Relaxed structures from a DFT study of Cd on Ga's site at the Ga core of the 90° Shockley partial in GaAs (F-43m)

They can include metastable forms and reference structures, such as a clean host or a free molecule. Learned potentials proposed many of the starting structures, and made any amorphous part.

The defect in the dipole's cell (As288CdGa287, charge +2, net moment 1 μB), relaxed in r2SCAN:
576
Lattice="19.6274 -19.6999 0.0151 21.968 19.6999 -0.0305 0 0 16.0337" pbc="T T T"
As 20.441 -16.827 0.02
Ga 22.725 -15.989 0.025
As 15.683 -13.541 0.015
As 22.624 -13.535 0.015
Ga 18.003 -12.718 0.016
Ga 24.898 -12.667 0.008
As 10.982 -10.267 0.025
As 17.972 -10.259 0.008
As 24.878 -10.226 0.001
Ga 20.288 -9.437 0.005
Ga 29.506 -6.188 0.014
Ga 8.629 -6.112 0.022
As 29.564 -3.733 0.006
As 8.575 -3.633 0.028
Ga 3.831 -2.871 0.025
Ga 1.13 0.418 0.034
As 35.45 2.82 0.005
As 7.626 2.922 0.002
Ga 37.762 3.703 -0.007
As 30.597 6.098 0.03
As 16.681 6.161 -0.009
As 23.575 6.164 -0.009
Ga 32.937 6.944 0.001
Ga 18.981 6.978 -0.012
Ga 25.908 6.978 -0.001
As 12.135 9.433 -0.015
As 19.017 9.428 -0.004
As 25.953 9.442 -0.002
Ga 14.435 10.218 0.021
Ga 21.318 10.259 -0.01
Ga 28.282 10.263 0.012
As 21.288 12.716 -0.011
As 28.273 12.737 -0.001
Ga 16.697 13.468 -0.012
Ga 23.593 13.539 -0.01
As 23.493 15.997 -0.016
Ga 18.861 16.797 -0.018
As 3.485 -0.418 0.103
Ga 8.03 0.485 0.103
Ga 30.581 3.614 0.082
As 14.41 12.654 0.064
Ga 31.878 -3.012 0.212
As 32.436 -0.624 0.724
As 34.731 -0.618 1.742
Ga 11.092 0.692 1.83
As 12.257 -3.622 1.903
As 28.785 -0.471 1.94
Ga 24.311 0.429 1.921
As 16.991 -16.822 2.017
Ga 19.293 -15.989 2.024
As 19.174 -13.539 2.017
As 26.042 -13.487 2
Ga 14.472 -12.759 2.019
Ga 21.475 -12.713 2.017
As 14.469 -10.278 2.012
As 21.44 -10.26 2.007
As 28.303 -10.233 1.989
Ga 30.614 -9.488 1.997
Ga 9.815 -9.414 2.033
Ga 16.803 -9.449 2.013
Ga 23.738 -9.426 2.007
As 30.607 -7.065 2.003
As 16.844 -6.982 2.011
As 23.768 -6.976 1.999
As 9.831 -6.921 2.025
Ga 19.178 -6.161 2.004
Ga 26.071 -6.164 1.996
Ga 12.181 -6.104 1.963
As 5.054 -3.666 2.034
As 19.3 -3.7 2
As 26.163 -3.71 1.989
Ga 35.113 -3.036 2.007
Ga 21.636 -2.862 1.989
Ga 28.468 -2.927 2.006
Ga 14.677 -2.848 1.994
As 14.999 -0.425 1.993
As 21.953 -0.413 1.965
Ga 17.338 0.401 1.96
Ga 39.292 0.428 1.979
As 4.245 2.875 2.013
As 17.662 2.852 1.973
As 24.62 2.873 1.977
As 10.904 3.076 1.964
Ga 34.156 3.564 2.009
Ga 19.981 3.689 1.98
Ga 26.998 3.668 1.991
Ga 6.482 3.781 1.993
Ga 13.226 3.836 1.974
As 20.11 6.146 1.99
As 27.08 6.136 1.996
As 34.101 6.064 1.997
As 13.248 6.253 2.007
Ga 29.43 6.933 2.04
Ga 8.691 7.043 1.954
Ga 15.564 6.985 1.997
Ga 22.423 6.983 1.993
As 15.579 9.42 2.019
As 22.471 9.443 1.996
As 29.46 9.421 2.016
Ga 17.872 10.24 2.001
Ga 24.788 10.269 1.999
As 17.838 12.687 2.003
As 24.774 12.733 1.996
Ga 20.125 13.522 1.995
Ga 27.094 13.567 2.004
As 20.019 15.976 1.985
Ga 22.301 16.813 1.985
As 21.988 19.271 1.998
Ga 32.895 -6.295 2.111
Ga 7.379 -2.799 2.062
Ga 4.694 0.436 2.075
As 31.705 2.77 2.135
As 32.859 -3.867 2.237
As 7.12 -0.33 2.22
Ga 31.031 0.397 2.448
Ga 11.141 -2.852 3.944
As 11.754 -0.436 3.854
As 38.091 -0.433 3.919
Ga 27.638 0.407 3.894
Ga 35.703 0.411 3.88
As 20.449 -16.83 4.026
Ga 22.733 -15.992 4.035
As 15.679 -13.553 4.019
As 22.62 -13.544 4.021
Ga 18 -12.728 4.018
Ga 24.902 -12.707 4.02
As 10.981 -10.279 4.03
As 17.974 -10.271 4.012
As 24.864 -10.265 4.01
Ga 27.155 -9.46 3.999
Ga 13.307 -9.419 4.012
Ga 20.29 -9.445 4.01
As 20.329 -6.988 4.002
As 27.157 -7.031 4.001
As 13.333 -6.933 3.995
Ga 29.468 -6.323 4.007
Ga 22.64 -6.153 4
Ga 15.689 -6.147 4.018
Ga 8.669 -6.045 4.036
As 29.461 -3.911 3.994
As 36.247 -3.767 4.03
As 15.786 -3.683 4.022
As 22.756 -3.698 3.99
As 8.681 -3.533 4.048
Ga 3.808 -2.879 4.026
Ga 18.155 -2.863 4
Ga 25.07 -2.871 3.988
As 3.502 -0.418 4.038
As 18.443 -0.412 3.994
As 25.336 -0.42 3.959
Ga 1.163 0.42 4.006
Ga 14.069 0.424 4.029
Ga 20.817 0.419 3.979
As 28.14 2.828 4.017
As 14.271 2.884 3.964
As 21.121 2.867 3.981
As 35.42 2.852 3.997
As 7.55 3.011 4.025
Ga 16.576 3.694 3.981
Ga 23.463 3.7 3.981
Ga 37.759 3.691 3.982
Ga 9.794 3.892 4.013
As 16.673 6.144 4.001
As 23.581 6.16 3.991
As 9.826 6.299 3.968
Ga 32.938 6.928 4.011
Ga 18.977 6.965 3.994
Ga 25.916 6.98 3.997
Ga 12.127 7.053 4.006
As 19.012 9.415 4
As 25.964 9.45 4
As 12.126 9.471 4.008
Ga 14.442 10.204 4.032
Ga 21.312 10.251 4
Ga 28.296 10.283 4.012
As 21.282 12.707 3.998
As 28.304 12.769 4.005
Ga 16.696 13.484 4.015
Ga 23.585 13.532 3.997
As 23.477 15.988 3.991
Ga 18.863 16.815 3.981
Ga 30.565 3.605 4.13
As 30.591 6.09 4.073
As 14.428 12.63 4.074
Ga 31.671 -3.039 4.24
Ga 8.068 0.633 4.345
As 31.152 -0.636 4.767
Ga 10.282 0.653 5.431
As 28.846 -0.617 5.753
As 34.787 -0.482 5.929
Ga 39.268 0.415 5.932
As 10.927 2.968 5.935
As 16.966 -16.832 6.021
Ga 19.277 -16.004 6.027
As 19.164 -13.551 6.024
As 26.036 -13.487 6.041
Ga 14.51 -12.72 6.024
Ga 21.466 -12.725 6.026
As 14.489 -10.254 6.012
As 21.432 -10.271 6.017
As 28.301 -10.226 6.011
Ga 30.607 -9.463 6.03
Ga 9.816 -9.419 6.035
Ga 16.821 -9.447 6.016
Ga 23.729 -9.438 6.012
As 16.862 -6.989 6.006
As 23.756 -6.99 6.006
As 30.605 -7.038 6.035
As 9.83 -6.926 6.037
Ga 19.19 -6.161 6.004
Ga 26.058 -6.192 6.005
Ga 12.178 -6.099 6.017
As 5.009 -3.707 6.027
As 19.315 -3.703 5.99
As 26.126 -3.749 6.001
As 12.234 -3.607 6.02
Ga 28.425 -3.02 5.979
Ga 21.648 -2.864 5.994
Ga 35.088 -2.945 6.017
Ga 7.312 -2.833 6.039
Ga 14.644 -2.83 6.038
As 21.949 -0.415 5.978
Ga 17.341 0.418 6.031
Ga 24.279 0.439 5.975
As 4.227 2.879 6.037
As 17.679 2.862 5.992
As 24.601 2.882 5.993
Ga 20.004 3.691 5.99
Ga 26.963 3.695 5.993
Ga 34.237 3.68 6.039
Ga 6.475 3.778 6.048
Ga 13.211 3.762 5.956
As 20.114 6.147 5.998
As 34.155 6.141 6.013
As 13.25 6.196 5.987
As 27.068 6.155 6.009
Ga 8.687 7.046 5.989
Ga 15.556 6.973 6.007
Ga 22.429 6.976 5.997
Ga 29.414 6.96 6.048
As 15.576 9.41 6.033
As 22.468 9.433 6.003
As 29.453 9.438 6.024
Ga 17.874 10.225 6.006
Ga 24.784 10.252 6.004
As 17.847 12.67 6.007
As 24.757 12.712 6.002
Ga 20.126 13.529 6
Ga 27.073 13.535 6.004
As 20.02 15.986 5.99
Ga 22.303 16.822 5.994
As 22.002 19.282 5.973
Ga 32.904 -6.283 6.088
As 14.938 -0.368 6.146
Ga 4.497 0.424 6.095
As 31.907 2.82 6.15
As 32.873 -3.851 6.169
As 6.792 -0.412 6.151
Ga 32.556 0.44 6.457
As 10.275 -0.396 7.71
Ga 10.848 -2.821 7.94
As 25.49 -0.416 7.918
Ga 27.888 0.42 7.887
Ga 35.945 0.386 7.884
Ga 9.855 3.813 7.947
As 20.432 -16.831 8.038
Ga 22.713 -15.991 8.046
As 15.684 -13.545 8.032
As 22.618 -13.537 8.034
Ga 18.005 -12.728 8.031
Ga 24.892 -12.666 8.03
As 10.981 -10.27 8.042
As 17.977 -10.271 8.021
As 24.874 -10.226 8.02
Ga 13.316 -9.443 8.02
Ga 20.291 -9.442 8.021
Ga 27.171 -9.411 8.011
As 13.359 -6.969 7.999
As 20.329 -6.983 8.011
As 27.199 -6.969 8.014
Ga 15.709 -6.171 8.008
Ga 22.643 -6.151 8.011
Ga 29.504 -6.183 8.029
Ga 8.605 -6.133 8.04
As 36.239 -3.793 8.004
As 8.523 -3.665 8.047
As 15.834 -3.71 7.994
As 22.764 -3.691 8.001
As 29.564 -3.729 8.023
Ga 3.818 -2.874 8.044
Ga 18.193 -2.884 8
Ga 25.082 -2.857 7.999
As 18.526 -0.436 7.98
As 38.247 -0.439 7.974
Ga 20.85 0.423 7.978
As 35.449 2.819 8.022
As 7.625 2.899 8.024
As 21.129 2.87 7.997
As 28.174 2.857 7.975
As 14.308 3.024 8
Ga 16.631 3.743 7.998
Ga 23.465 3.709 7.999
Ga 37.762 3.699 8.01
As 30.596 6.097 8.047
As 9.834 6.237 7.975
As 16.695 6.18 8.011
As 23.575 6.163 8.007
Ga 32.937 6.941 8.018
Ga 12.134 7.005 7.992
Ga 18.997 6.987 8.005
Ga 25.908 6.974 8.015
As 12.133 9.43 8.001
As 19.02 9.434 8.014
As 25.947 9.435 8.014
Ga 14.433 10.216 8.038
Ga 21.32 10.261 8.007
Ga 28.275 10.252 8.029
As 21.286 12.716 8.007
As 28.255 12.72 8.017
Ga 16.697 13.467 8.005
Ga 23.589 13.538 8.007
As 23.484 15.994 8.002
Ga 18.863 16.797 7.999
As 3.466 -0.422 8.121
Ga 1.119 0.414 8.052
Ga 7.938 0.437 8.132
Ga 30.581 3.613 8.099
As 14.41 12.652 8.081
Ga 31.878 -3.011 8.229
Ga 13.943 0.632 8.175
As 32.437 -0.623 8.742
Ga 11.544 0.653 9.485
As 34.733 -0.618 9.759
As 12.244 -3.603 9.891
Ga 24.325 0.43 9.933
As 10.956 2.987 9.943
As 16.988 -16.824 10.037
Ga 19.29 -15.991 10.045
As 19.172 -13.541 10.037
As 26.039 -13.494 10.016
Ga 14.472 -12.763 10.036
Ga 21.472 -12.714 10.036
As 14.47 -10.283 10.029
As 21.439 -10.261 10.026
As 28.3 -10.233 10.005
Ga 16.808 -9.464 10.024
Ga 30.609 -9.482 10.008
Ga 9.816 -9.413 10.05
Ga 23.736 -9.424 10.026
As 30.605 -7.061 10.017
As 16.855 -7.001 10.015
As 23.767 -6.974 10.018
As 9.831 -6.918 10.038
Ga 19.185 -6.168 10.016
Ga 26.07 -6.16 10.015
Ga 12.181 -6.093 9.971
As 19.315 -3.707 10.009
As 26.162 -3.706 10.008
Ga 35.113 -3.036 10.024
Ga 14.675 -2.862 9.973
Ga 21.648 -2.862 10.002
Ga 28.468 -2.925 10.024
As 28.782 -0.469 9.957
As 15.156 -0.428 9.991
As 21.972 -0.414 9.973
Ga 17.477 0.424 9.986
Ga 39.294 0.427 10.002
As 4.236 2.871 10.03
As 17.699 2.872 10.003
As 24.624 2.875 9.995
Ga 34.156 3.563 10.027
Ga 20.014 3.702 10.003
Ga 27 3.669 10.008
Ga 6.478 3.769 9.997
Ga 13.215 3.846 10.012
As 27.081 6.137 10.014
As 34.1 6.062 10.014
As 20.121 6.154 10.009
As 13.266 6.258 10.013
Ga 8.686 7.043 9.966
Ga 15.577 6.995 10.021
Ga 22.432 6.988 10.012
As 15.584 9.427 10.036
As 22.472 9.445 10.014
As 29.461 9.421 10.033
Ga 17.876 10.245 10.02
Ga 24.788 10.268 10.017
As 17.84 12.691 10.021
As 24.768 12.729 10.015
Ga 20.126 13.524 10.013
Ga 27.087 13.56 10.024
As 20.02 15.977 10.004
Ga 22.301 16.814 10.007
As 21.991 19.272 10.027
Ga 32.895 -6.294 10.128
As 5.039 -3.676 10.053
Ga 7.356 -2.806 10.091
Ga 4.66 0.428 10.106
Ga 29.431 6.934 10.057
As 31.704 2.77 10.153
As 32.859 -3.866 10.254
As 7.054 -0.348 10.252
Ga 31.029 0.397 10.465
As 11.812 -0.394 11.714
Ga 11.18 -2.795 11.947
As 38.091 -0.433 11.939
Ga 27.636 0.408 11.914
Ga 35.703 0.412 11.898
As 20.449 -16.83 12.048
As 15.678 -13.553 12.037
As 22.62 -13.544 12.041
Ga 18 -12.728 12.037
Ga 24.902 -12.707 12.033
As 10.982 -10.277 12.047
As 17.973 -10.27 12.031
As 24.863 -10.265 12.027
Ga 27.154 -9.46 12.015
Ga 13.307 -9.416 12.025
Ga 20.289 -9.445 12.028
As 20.328 -6.987 12.021
As 27.156 -7.03 12.018
As 13.334 -6.928 12.003
Ga 29.467 -6.323 12.023
Ga 15.696 -6.162 12.008
Ga 22.638 -6.151 12.019
Ga 8.679 -6.031 12.05
As 29.459 -3.91 12.012
As 36.247 -3.766 12.047
As 15.805 -3.706 11.992
As 22.756 -3.696 12.01
Ga 18.171 -2.871 12.005
Ga 25.07 -2.869 12.008
As 18.513 -0.422 12.023
As 25.333 -0.417 11.981
Ga 1.166 0.42 12.041
Ga 14.112 0.405 11.997
Ga 20.863 0.42 11.996
As 28.139 2.829 12.036
As 14.283 2.88 11.979
As 21.133 2.871 12.008
As 35.419 2.852 12.015
As 7.568 3.003 12.024
Ga 16.58 3.695 12.009
Ga 23.471 3.704 12.003
Ga 37.758 3.691 12.001
Ga 9.825 3.861 11.969
As 16.68 6.146 12.02
As 23.586 6.164 12.011
As 9.836 6.278 11.96
Ga 32.938 6.929 12.028
Ga 18.982 6.967 12.014
Ga 25.919 6.984 12.015
Ga 12.127 7.065 12.001
As 19.015 9.418 12.018
As 12.125 9.48 12.014
As 25.968 9.454 12.017
Ga 14.443 10.208 12.048
Ga 21.314 10.253 12.019
Ga 28.3 10.289 12.029
As 21.284 12.709 12.017
As 28.312 12.776 12.021
Ga 16.697 13.486 12.032
Ga 23.586 13.533 12.017
As 23.479 15.989 12.012
Ga 18.863 16.816 12
Ga 22.733 -15.993 12.052
As 8.707 -3.516 12.054
Ga 3.811 -2.879 12.051
As 3.506 -0.419 12.085
Ga 30.565 3.606 12.148
As 30.592 6.091 12.09
As 14.428 12.633 12.091
Ga 31.67 -3.039 12.257
Ga 8.071 0.619 12.329
As 31.15 -0.636 12.785
Ga 10.344 0.709 13.295
As 28.845 -0.618 13.772
As 34.784 -0.482 13.945
As 10.946 3 13.929
As 16.968 -16.83 14.039
Ga 19.278 -16 14.047
As 19.163 -13.547 14.045
Ga 14.509 -12.716 14.041
Ga 21.466 -12.722 14.044
As 21.431 -10.268 14.036
As 14.487 -10.249 14.028
As 28.306 -10.235 14.02
Ga 30.61 -9.464 14.044
Ga 16.818 -9.437 14.033
Ga 23.729 -9.437 14.028
As 16.854 -6.977 14.021
As 23.754 -6.989 14.025
As 9.839 -6.917 14.049
Ga 19.185 -6.158 14.021
Ga 26.057 -6.193 14.024
Ga 12.185 -6.084 14.025
As 5.032 -3.697 14.045
As 19.309 -3.701 14.012
As 26.124 -3.749 14.02
As 12.26 -3.593 14.021
Ga 28.424 -3.021 13.997
Ga 14.686 -2.856 14.005
Ga 21.643 -2.862 14.014
Ga 35.087 -2.944 14.034
As 15.03 -0.44 14.026
As 21.95 -0.414 14.015
Ga 17.363 0.404 14.029
Ga 24.279 0.44 14.002
Ga 39.266 0.417 13.953
As 4.242 2.88 14.049
As 17.668 2.855 14.019
As 24.602 2.883 14.016
Ga 19.99 3.688 14.013
Ga 26.964 3.697 14.013
Ga 6.487 3.781 14.04
Ga 13.231 3.804 13.967
As 20.113 6.146 14.018
As 34.155 6.143 14.03
As 13.249 6.23 13.981
As 27.069 6.157 14.027
Ga 8.7 7.035 13.986
Ga 15.559 6.982 14.023
Ga 22.428 6.977 14.016
As 15.58 9.418 14.048
As 22.471 9.435 14.02
As 29.457 9.443 14.041
Ga 17.876 10.229 14.023
Ga 24.788 10.257 14.022
As 17.849 12.673 14.024
As 24.766 12.718 14.019
Ga 20.128 13.531 14.018
Ga 27.084 13.544 14.021
As 20.021 15.988 14.009
Ga 22.305 16.823 14.014
As 21.998 19.282 13.998
As 26.044 -13.485 14.051
Ga 9.819 -9.412 14.051
As 30.605 -7.039 14.051
Ga 32.904 -6.283 14.105
Ga 7.348 -2.836 14.052
Ga 4.544 0.429 14.127
Ga 34.236 3.682 14.057
Ga 29.415 6.964 14.066
As 32.872 -3.851 14.186
As 6.867 -0.407 14.187
As 31.906 2.821 14.167
Ga 32.554 0.441 14.474
As 10.615 -0.329 15.72
As 25.488 -0.417 15.943
Ga 27.887 0.42 15.907
Ga 35.941 0.387 15.901
Ga 9.847 3.832 15.935
Ga 13.315 -9.435 16.036
Ga 27.177 -9.418 16.023
As 13.358 -6.96 16.014
As 20.323 -6.978 16.032
As 27.201 -6.975 16.029
Ga 15.706 -6.153 16.031
Ga 22.639 -6.15 16.029
As 36.238 -3.792 16.021
As 15.82 -3.696 16.021
As 22.758 -3.69 16.022
Ga 18.178 -2.878 16.02
Ga 25.077 -2.858 16.018
Ga 10.923 -2.805 15.979
As 18.493 -0.431 16.017
As 38.241 -0.439 15.99
Ga 20.822 0.42 16.01
Cd 13.595 0.474 15.981
As 21.12 2.868 16.016
As 28.175 2.857 15.994
As 14.241 3.004 15.997
Ga 16.555 3.716 16.012
Ga 23.457 3.709 16.018
As 9.842 6.25 15.987
Ga 12.144 7.009 16.004
